First-principles data

## orthorhombic TiSi2 (titanium disilicide) (space group Fddd, no. 70), interstitial C atom (C_i), C at its preferred site, with 4 Si in its coordination shell
DFT (r2SCAN) results
shortest C-Si distance: 1.92 Å
distance of C from the nearest ideal Si site: 1.63 Å